First-principles data

Ni3ZnAl2 in P4/mmm by LAK → electronic DOS in a window of about ±0.2 eV centered on the Fermi energy 0.470 states/eV per atom
PbGeSi in P-3m1, +2.4% (0001) biaxial strain by mTASK → electronic DOS in a window of about ±0.2 eV centered on the Fermi energy 0.421 states/eV per atom